First-principles data

* hexagonal antiperovskite Ba3BiN, (10-10) facet, 13.5 Å film: DFT (PBE) ionization potential 3.05 eV
* 1T-SnSe2 in P-3m1, sheet, 1 layer: r2SCAN+D3(BJ) ionization potential 6.33 eV